Crystal	Case	Functional	Remark	ion-clamped dielectric constant in the a direction	Optical dielectric constant along the b axis	ε∞ (E ∥ c)
16-formula-unit anatase TiO2 cell containing 1 substitutional Zn_Ti and 2 interstitial H_i	lowest in energy of the arrangements tried, cell shape and volume relaxed, space group P1, parent anatase cell axes with a ≤ b	DFT-LDA	the same calculation in PBEsol on the r2SCAN+rVV10 structure missed its lab check	6.63	6.67	5.94
anatase polymorph of TiO2 with 1 In and 1 Sb incorporated substitutionally at Ti sites for every 16 formula units	lowest in energy of the arrangements tried, cell shape and volume relaxed, space group P1, parent anatase cell axes with a ≤ b	GGA-PBEsol	the same calculation in PBEsol on the r2SCAN+rVV10 structure missed its lab check	6.37	6.27	5.90
perovskite-type KNbO3	R3m film in (111) orientation, strained 0% along both in-plane directions, a ≤ b ≤ c in the pseudocubic basis	DFT-LDA	the same calculation in PBEsol on the r2SCAN+rVV10 structure missed its lab check; functionals give different space groups	5.87	5.84	5.84
TiO2 in the rutile structure with B on 1 of the Ti sites and H on 1 of the interstitial sites in 16 formula units	energetically most favorable arrangement found, stress-free (P1), referred to the ideal rutile cell with a ≤ b	PBEsol on r²SCAN+rVV10 geometries	this method missed its lab check; the rutile cell can't hold a distortion that may lower it	6.80	6.85	8.03
BaTiO3 in the perovskite structure with 4 Na and 4 Nb substituting for Ba and Ti, respectively, per 8 f.u.	single SQS, fully relaxed, space group Cc, pseudocubic a ≤ b ≤ c	DFT-LDA	the same calculation in PBEsol on the r2SCAN+rVV10 structure missed its lab check	5.96	5.77	5.77